Computed values

HSE06-D3(BJ)//r2SCAN+rVV10 predicts that the reaction [C5H13O2Si]* + Mo(PhEt)2 → [C5H13O2Si]Mo(PhEt)* + PhEt (Mo(PhEt)2 = bis(ethylbenzene)molybdenum) at a full inhibitor layer of trimethoxy(propyl)silane (bound by Si(nPr)(OMe)3 + H* → SiC5H13O2* + CH4O; 2.8 per nm²) on amorphous SiO2 with 4.1 OH per nm² (1.45 nm² cell) (remark: not checked against measurements; from a constrained structure, not a true saddle; one patch of a glass that a learned potential made; the slab has a lower form) has an apparent activation energy relative to the separated reactants of 2.43 eV and an E$_{TS}$ − E$_{IS}$, with the adsorbed state as initial state (IS) of 3.15 eV.